Calculated properties

InSe, sheet
functional: MACE-MPA-0+D3(BJ) (machine-learned potential)
average two-dimensional elastic modulus E2D: 50.35 N/m

trigonal ordered In0.25Ga0.75S (P3m1)
functional: DFT (LDA)
remark: without LO-TO splitting
highest phonon wavenumber at q = 0 (without LO–TO splitting): 356 cm^-1

trigonal Ge2SbBiTe5 (P3m1)
functional: rev-vdW-DF2
mh* (harmonic average over directions): 0.060 m_0

tetragonal LaMn2Ge2 (I4/mmm), -4.5% biaxial strain in the (001) plane
functional: DFT-PBE
strain component in the direction normal to (001): 6.146 %